Simulation summary

We ran DD-PBE0 on HSE06 geometries on hafnium-site aluminum (Al_Hf) in m-hafnium(IV) oxide (charge 0, spin 1/2, about C1 symmetry, nucleus: O with 1 Al at 1.93 Å and 2 Hf at 2.02 to 2.04 Å, 2.66 Å from the atom with the most spin) (remark: a lower, rearranged state exists) and found that its Fermi contact hyperfine coupling a_iso of ¹⁷O is -2.28 MHz, its b(¹⁷O) in A∥ = a + 2b is -4.32 MHz, its ¹⁷O nuclear quadrupole coupling e²Qq/h is -0.62 MHz and its ∫(ρ↑ − ρ↓) dV over the atom's Voronoi cell is 0.022 electrons. We ran r2SCAN on HSE06 geometries on oxygen-site phosphorus (P_O) in quartz (silicon(IV) oxide) (space group P3221) (charge 0, spin 1/2, about C1 symmetry, nucleus: O with 2 Si at 1.62 Å, 2.99 Å from the atom with the most spin) (remark: in a test radical the isotropic part was over 25% off the all-electron value) and found that its Fermi contact hyperfine coupling a_iso of ¹⁷O is -4.42 MHz and its b(¹⁷O) in A∥ = a + 2b is -3.93 MHz. We ran HSE06 on aluminum-site magnesium neighboring a hydrogen interstitial (Mg_Al–H_i) in α-aluminum(III) oxide (space group R-3c) (charge +2, spin 1, about C1 symmetry, nucleus: O with 4 Al at 1.87 to 2.02 Å, 2.48 Å from the atom with the most spin) and found that its Fermi contact hyperfine coupling a_iso of ¹⁷O is -9.80 MHz, its b(¹⁷O) in A∥ = a + 2b is -11.4 MHz, its ¹⁷O nuclear quadrupole coupling e²Qq/h is -0.94 MHz, its asymmetry parameter of the electric-field-gradient (EFG) tensor is 0.87, its ∫(ρ↑ − ρ↓) dV over the atom's Voronoi cell is 0.129 electrons and its s-projected spin magnetization within the atom's PAW sphere is 0.003 electrons. When oxygen-site fluorine neighboring a fluorine interstitial (F_O–F_i) in indium gallium zinc oxide (InGaZnO4) (space group P2/m) (Ga and Zn ordered in rows, charge +2, spin 1, on the O site with 2 Ga and 2 Zn at a mean 1.99 Å, about C1 symmetry, nucleus: O with 1 Ga at 1.90 Å and 2 Zn at 2.00 Å, 6.61 Å from the atom with the most spin) is calculated with HSE06 (remark: the defect's images may have set the spin's place), the Fermi contact hyperfine coupling a_iso of ¹⁷O is -34.0 MHz, the b(¹⁷O) in A∥ = a + 2b is -36.5 MHz, the ¹⁷O nuclear quadrupole coupling e²Qq/h is -6.42 MHz, the asymmetry parameter of the electric-field-gradient (EFG) tensor is 0.59, the ∫(ρ↑ − ρ↓) dV over the atom's Voronoi cell is 0.448 electrons and the s-projected spin magnetization within the atom's PAW sphere is 0.012 electrons. We ran r2SCAN on HSE06 geometries on a nitrogen-site vacancy (V_N) in sinoite (disilicon dinitride oxide) (charge 0, spin 1/2, about C1 symmetry, nucleus: O with 2 Si at 1.63 to 1.64 Å, 3.88 Å from the atom with the most spin) (remark: a lower, rearranged state exists; the state is in doubt; in a test radical the isotropic part was over 25% off the all-electron value) and found that its Fermi contact hyperfine coupling a_iso of ¹⁷O is -28.7 MHz and its b(¹⁷O) in A∥ = a + 2b is -2.28 MHz. When gallium-site iron (Fe_Ga) in β-gallium sesquioxide (charge 0, spin 5/2, on the Ga site with 6 O at a mean 2.00 Å, about Cs symmetry, nucleus: O with 3 Ga at 1.86 to 2.07 Å and 1 Fe at 2.05 Å, 2.05 Å from the atom with the most spin) is calculated with r2SCAN on HSE06 geometries (remark: in a test radical the isotropic part was over 25% off the all-electron value), the Fermi contact hyperfine coupling a_iso of ¹⁷O is -11.4 MHz and the b(¹⁷O) in A∥ = a + 2b is -3.07 MHz. When oxygen-site carbon neighboring an oxygen-site vacancy (C_O–V_O) in monoclinic zirconium(IV) oxide (space group P21/c) (charge +1, spin 1/2, on the O site with 4 Zr at a mean 2.21 Å and the O site with 3 Zr at a mean 2.09 Å, about C1 symmetry, nucleus: O with 3 Zr at 2.06 to 2.14 Å, 4.44 Å from the atom with the most spin) is calculated with DD-PBE0 on HSE06 geometries (remark: this charge is never the stable one), the Fermi contact hyperfine coupling a_iso of ¹⁷O is -10.0 MHz, the b(¹⁷O) in A∥ = a + 2b is -2.79 MHz, the ¹⁷O nuclear quadrupole coupling e²Qq/h is -0.93 MHz and the ∫(ρ↑ − ρ↓) dV over the atom's Voronoi cell is 0.016 electrons. When an yttrium-site vacancy (V_Y) in C-type yttrium sesquioxide (charge -2, spin 1/2, on the Y site with 6 O at a mean 2.28 Å, about C1 symmetry, nucleus: O with 3 Y at 2.29 to 2.41 Å, with the most spin) is calculated with DD-PBE0 on HSE06 geometries (remark: this charge is never the stable one), the Fermi contact hyperfine coupling a_iso of ¹⁷O is -42.0 MHz, the b(¹⁷O) in A∥ = a + 2b is -128 MHz, the ¹⁷O nuclear quadrupole coupling e²Qq/h is -16.2 MHz and the ∫(ρ↑ − ρ↓) dV over the atom's Voronoi cell is 0.899 electrons.